Formula  Space group  Case  Theory  Remark  Density of states within about 0.2 eV of the Fermi level [states/eV per atom]
rhombohedral ZrHfSe4 (11-20)  R-3m, no. 166  7.4 Å film  DFT-r2SCAN  doubtful  0.193